1. 4H-SiC in P63mc, B on Si's site next to Ge on Si's site, 4H polytype, charge 0, spin 1/2, on the hexagonal site of Si and the hexagonal site of Si, about C1 symmetry, nucleus: B with 3 C at 1.64 to 1.67 Å, part of the defect, 2.42 Å from the atom with the most spin: PBEsol on HSE06 geometries isotropic hyperfine parameter a for ¹¹B 4.46 MHz, A_dip(¹¹B) (A∥ = A_iso + 2A_dip) 1.53 MHz, ¹¹B quadrupolar coupling constant CQ 3.40 MHz, Voronoi spin population of the atom 0.023 electrons
2. zinc-blende boron nitride, manganese incorporated on the boron sublattice, charge +2, spin 1, about Td symmetry, nucleus: B with 4 N at 1.55 to 1.57 Å, 4.44 Å from the atom with the most spin, mean of 12 alike: PBEsol on HSE06 geometries isotropic hyperfine parameter a for ¹¹B 0.20 MHz, A_dip(¹¹B) (A∥ = A_iso + 2A_dip) 0.28 MHz, ¹¹B quadrupolar coupling constant CQ -0.21 MHz, Voronoi spin population of the atom 0.000 electrons
3. diamond (carbon), pair made of a substitutional boron impurity and a substitutional tin impurity, charge 0, spin 1/2, about C3v symmetry, nucleus: B with 3 C at 1.54 Å and 1 Sn at 1.94 Å, part of the defect and with the most spin: r2SCAN on HSE06 geometries (remark: in a test radical the isotropic part was over 25% off the all-electron value) isotropic hyperfine parameter a for ¹¹B 108 MHz, A_dip(¹¹B) (A∥ = A_iso + 2A_dip) 31.3 MHz
4. periclase (magnesia), pair made of boron incorporated on the magnesium sublattice and sodium incorporated on the magnesium sublattice, charge -1, spin 1/2, about Cs symmetry, nucleus: B with 3 O at 1.52 to 1.57 Å, 2 Mg at 2.53 Å and 1 Na at 2.56 Å, part of the defect and with the most spin: HSE06 hybrid DFT (remark: in a test radical the isotropic part was over 25% off the all-electron value) isotropic hyperfine parameter a for ¹¹B 634 MHz, A_dip(¹¹B) (A∥ = A_iso + 2A_dip) 37.5 MHz
5. sinoite (disilicon dinitride oxide), pair made of boron incorporated on the silicon sublattice and boron incorporated on the silicon sublattice, charge -1, spin 1/2, about C1 symmetry, nucleus: B with 1 O at 1.47 Å and 3 N at 1.55 to 1.69 Å, part of the defect, 1.69 Å from the atom with the most spin: PBEsol on HSE06 geometries isotropic hyperfine parameter a for ¹¹B -13.0 MHz, A_dip(¹¹B) (A∥ = A_iso + 2A_dip) 1.62 MHz, ¹¹B quadrupolar coupling constant CQ 0.62 MHz, Voronoi spin population of the atom -0.008 electrons